First-principles data

Compound, Space group, Case, Theory, Remark, Result
corundum (Al₂O₃), -, "Si-for-Al substitution adjacent to a Si-for-Al substitution, charge +1, spin 1/2, about C1 symmetry, nucleus: O with 3 Al at 1.81 to 1.91 Å, 2.29 Å from the atom with the most spin", r²SCAN on HSE06 geometries, this charge is never the stable one, ¹⁷O quadrupolar coupling constant C_Q 2.22 MHz; ∫(ρ↑ − ρ↓) dV over the atom's Voronoi cell 0.091 electrons
quartz (SiO₂), #154, "Cd-for-Si substitution, charge +2, spin 2, about C2 symmetry, nucleus: O with 1 Si at 1.68 Å and 1 Cd at 2.13 Å, with the most spin, mean of 4 alike", r²SCAN on HSE06 geometries, "a lower, rearranged state exists; the ground state is unsure", ¹⁷O quadrupolar coupling constant C_Q -12.2 MHz; ∫(ρ↑ − ρ↓) dV over the atom's Voronoi cell 0.800 electrons
baddeleyite (ZrO₂), -, "Ti-for-Zr substitution adjacent to a N-for-O substitution, charge +2, spin 1/2, on the O site with 3 Zr at a mean 2.09 Å, about C1 symmetry, nucleus: O with 1 N at 1.36 Å, 2 Zr at 2.26 to 2.28 Å and 1 Ti at 2.28 Å, 1.36 Å from the atom with the most spin", r²SCAN on HSE06 geometries, -, ¹⁷O quadrupolar coupling constant C_Q -11.1 MHz; ∫(ρ↑ − ρ↓) dV over the atom's Voronoi cell 0.121 electrons
monoclinic HfO₂, -, "O interstitial adjacent to a Nb-for-Hf substitution, charge 0, spin 1/2, about C1 symmetry, nucleus: O with 3 Hf at 2.05 to 2.10 Å, 4.4 Å from the atom with the most spin", PBEsol on HSE06 geometries, "this charge is never the stable one; the sign means little, as η is near 1", ¹⁷O quadrupolar coupling constant C_Q -0.63 MHz
β-Ga₂O₃, #12, "Mg-for-Ga substitution adjacent to an Al-for-Ga substitution, charge +1, spin 1, on the Ga site with 6 O at a mean 2.00 Å and the Ga site with 6 O at a mean 2.00 Å, about C1 symmetry, nucleus: O with 1 Ga at 1.93 Å, 1 Al at 2.00 Å and 1 Mg at 2.16 Å, 3.23 Å from the atom with the most spin", r²SCAN on HSE06 geometries, -, ¹⁷O quadrupolar coupling constant C_Q -11.1 MHz; ∫(ρ↑ − ρ↓) dV over the atom's Voronoi cell 0.725 electrons
ZnO, -, "Mg-for-Zn substitution adjacent to a Cu-for-Zn substitution, charge 0, spin 1/2, about C1 symmetry, nucleus: O with 1 Mg at 1.95 Å, 1 Cu at 1.97 Å and 2 Zn at 1.97 to 1.98 Å, 1.97 Å from the atom with the most spin", r²SCAN on HSE06 geometries, -, ¹⁷O quadrupolar coupling constant C_Q 2.57 MHz; ∫(ρ↑ − ρ↓) dV over the atom's Voronoi cell 0.051 electrons
hafnon (HfSiO₄), -, "H interstitial adjacent to a La-for-Hf substitution, charge +1, spin 1/2, about C1 symmetry, nucleus: O with 1 Si at 1.65 Å and 1 Hf at 2.08 Å, with the most spin", r²SCAN on HSE06 geometries, the defect's images may have set the spin's place, ¹⁷O quadrupolar coupling constant C_Q -7.61 MHz; ∫(ρ↑ − ρ↓) dV over the atom's Voronoi cell 0.490 electrons
HfZrO₄, #7, "Si-for-Hf substitution adjacent to a N-for-O substitution, polar orthorhombic phase, Hf and Zr in alternate (001) planes, charge 0, spin 1/2, on the O site with 2 Hf and 1 Zr at a mean 2.11 Å, about C1 symmetry, nucleus: O with 2 Zr at 2.01 to 2.15 Å and 1 Hf at 2.17 Å, 2.91 Å from the atom with the most spin", PBEsol on HSE06 geometries, "this charge is never the stable one; the sign means little, as η is near 1", ¹⁷O quadrupolar coupling constant C_Q 1.46 MHz
cubic Y2O3, Ia-3, "Si on Y's site next to a vacancy of O, charge 0, spin 1/2, on the Y site with 6 O at a mean 2.28 Å, about C1 symmetry, nucleus: O with 1 Si at 1.69 Å and 3 Y at 2.42 to 2.47 Å, 1.69 Å from the atom with the most spin", r²SCAN on HSE06 geometries, this charge is never the stable one, ¹⁷O quadrupolar coupling constant C_Q -2.53 MHz; ∫(ρ↑ − ρ↓) dV over the atom's Voronoi cell 0.049 electrons
rutile SnO₂, #136, "In-for-Sn substitution adjacent to an In-for-Sn substitution, charge -1, spin 1/2, about Cs symmetry, nucleus: O with 1 Sn at 2.12 Å and 2 In at 2.21 to 2.25 Å, with the most spin", r²SCAN on HSE06 geometries, -, ¹⁷O quadrupolar coupling constant C_Q -10.4 MHz; ∫(ρ↑ − ρ↓) dV over the atom's Voronoi cell 0.736 electrons
A-type La₂O₃, -, "Co-for-La substitution, charge +3, spin 5/2, about Cs symmetry, nucleus: O with 1 Co at 1.83 Å and 3 La at 2.40 to 2.44 Å, 1.83 Å from the atom with the most spin", r²SCAN on HSE06 geometries, "a lower, rearranged state exists", ¹⁷O quadrupolar coupling constant C_Q -3.04 MHz; ∫(ρ↑ − ρ↓) dV over the atom's Voronoi cell 0.350 electrons